Simulation summary

Compound & Symmetry & Case & Method & Remark & Result \\
\hline
Ti$_4$CrAlC$_2$ & P$\bar{6}$m2 & magnesium atom occupying a titanium lattice site (Mg$_{Ti}$) (site 1 of 2), 25% Mg & HISS & - & density of states within about 0.4 eV of the Fermi level 0.344 states/eV per atom; spin polarisation near the Fermi level 9.40 %; net spin moment of the cell 4.027 μB; largest spin moment on one atom 4.459 μB \\
Tl3OAt & P63/mmc & neutral At vacancy, 30-atom cell, from the pure elements & r²SCAN & - & formation energy 2.8 eV \\
RhCo & P4/mmm & (101) surface plane, 10.5 Å film & DFT-LDA & - & magnetic moment 1.1 μB per atom \\
OsOF$_3$ & Cmcm & freestanding sheet, 1 layer & r2SCAN+D3(BJ) & - & cleavage energy 0.5 J/m² \\
TaPt & Pmma & (100) surface plane, 16.1 Å film & v2-sregTM & - & work function 4.9 eV \\
CoPdAs$_6$ & C2/m & phosphorus atom occupying an arsenic lattice site (P$_{As}$) (site 3 of 4), 1 in 24 & HSE & - & substitution energy 0.0 eV \\
Hf$_4$NbZn$_5$ & P4/mmm & - & GGA-PBEsol & - & volume 17 Å³ per atom \\
Pb2AlTaO6 & R-3 & Ge substituting for Al, 1 in 4 & r²SCAN & doubtful: the moment doesn't fit the electron count, so bands are partly filled on this k-mesh & calculated widest gap near the Fermi level 3.168 eV; calculated gap between filled and empty levels 0.000 eV \\
silver tetracyanoborate & P$\bar{4}$3m & cobalt atom occupying a silver lattice site (Co$_{Ag}$), 1 in 4 & N12 & - & net spin moment of the cell 1.999 μB; largest spin moment on one atom 1.831 μB \\
TiRuIrSn & I-4m2 & Zn substituting for Sn, 1 in 8 & r2SCAN+SOC & doubtful: it includes the strain energy of another functional's geometry & substitution energy -0.2 eV \\
ScGaO3 & P63/mmc & - & HISS+SOC & - & calculated band gap 5.7 eV \\
Ti$_2$Si & I4/mcm & - & HSE & - & density of states within about 0.2 eV of the Fermi level 0.329 states/eV per atom \\
Na3Ce2C4O12F & P63/mmc & - & HSE & - & calculated band gap 4.5 eV \\
wurtzite-derived Zn$_2$PN$_3$ & - & germanium atom occupying a phosphorus lattice site (Ge$_{P}$), 1 in 6 & r2SCAN+D3(BJ)-ATM & doubtful: the moment doesn't fit the electron count, so bands are partly filled on this k-mesh & net spin moment of the cell 0.523 μB; largest spin moment on one atom 0.063 μB \\
LaPd4Ag2 & I4/mmm & In substituting for Ag, 1 in 8 & r2SCAN+D3(BJ)-ATM & - & substitution energy -1.3 eV \\
TiPt$_7$ & C2/m & niobium atom occupying a titanium lattice site (Nb$_{Ti}$), 1 in 4 & HSE & - & density of states within about 0.4 eV of the Fermi level 0.597 states/eV per atom \\
gadolinium monosilicide & - & film, in (010) orientation,, about 8 Å thick, with Zr for the outermost Gd & GGA-PBEsol & - & calculated band gap 0.0 eV \\
FeCo3Ni8 & P-31m & (10-10) surface, 3.7 Å film & PBEsol+SOC & - & density of states within about 0.2 eV of the Fermi level 1.566 states/eV per atom; largest spin moment on one atom 2.732 μB; largest orbital moment on one atom, in size 0.109 μB \\
SnSSe & P6$_3$mc & gallium atom occupying a tin lattice site (Ga$_{Sn}$), 1 in 8 & DFT-LDA & doubtful: the moment doesn't fit the electron count, so bands are partly filled on this k-mesh & net spin moment of the cell 0.774 μB; largest spin moment on one atom 0.093 μB \\
TiSiGe & P2/c & - & GGA-PBEsol & - & volume 15 Å³ per atom \\
NbAu$_4$Ag & P4/mmm & (110) surface plane, 6.1 Å film & MACE-MPA-0 (machine-learned potential) & - & surface energy 1.2 J/m² \\
PtAu$_4$Cu$_5$ & P4/mmm & - & GGA-PBEsol & - & lowest optical phonon at the zone centre (negative if imaginary) 38.85 cm⁻¹ \\
NbPt$_2$ & Immm & (100) surface plane, 7.0 Å film & GGA-PBEsol & - & density of states within about 0.2 eV of the Fermi level 0.845 states/eV per atom \\
AgZn2GaO4 & I-42m & (100) surface, 7.2 Å film & HSE & - & calculated smallest direct gap 2.168 eV \\
SrCa$_7$Ni$_4$ & P1 & - & r²SCAN & - & density 2.791 g/cm³; mean distance to the nearest neighbour 2.719 Å; lattice constant a 7.255 Å; lattice constant b 7.257 Å; lattice constant c 7.816 Å; mean distance from Ca to its 3 nearest neighbours 2.932 Å \\
YZr$_2$Pd$_9$ & P4/mmm & neutral palladium vacancy (V$_{Pd}$) (site 2 of 4), 24-atom cell, from the pure elements & vdW-DF-cx & doubtful: it includes the strain energy of another functional's geometry & formation energy 2.5 eV \\
Ba$_2$AgCu & R3m & - & r²SCAN & - & density of states within about 0.2 eV of the Fermi level 0.683 states/eV per atom; mean Fermi velocity 3.678 10⁵ m/s \\
Cu$_2$CdSnTe$_4$ & I$\bar{4}$2m & nickel atom occupying a copper lattice site (Ni$_{Cu}$), 1 in 8 & r²SCAN & doubtful: the moment doesn't fit the electron count, so bands are partly filled on this k-mesh & net spin moment of the cell 0.778 μB; largest spin moment on one atom 0.567 μB \\
Ti$_2$TaGe$_6$ & C222 & (001) surface plane, 6.7 Å film & rev-vdW-DF2 & doubtful: it includes the strain energy of another functional's geometry & surface energy 1.7 J/m² \\
ScMnAsO & P4/nmm & Hf substituting for Sc, 1 in 8 & GGA-PBEsol & doubtful & substitution energy 0.5 eV \\
Rh2CuAl & Fm-3m & (110) surface, 4.2 Å film & r2SCAN+D3(BJ) & doubtful & density of states within about 0.2 eV of the Fermi level 0.986 states/eV per atom \\
MnV$_4$PtC$_2$ & Immm & - & MACE-MPA-0 (machine-learned potential) & - & bulk modulus 249 GPa \\